r2SCAN+U ΔSCF, scaled to measurement gives orthorhombic lithium strontium bromide (Li2SrBr4) (Imma, orthorhombic) an E_abs(Eu²⁺, lowest 4f→5d) of 2.88 eV and an Eem(Eu²⁺, 5d→4f) of 2.51 eV.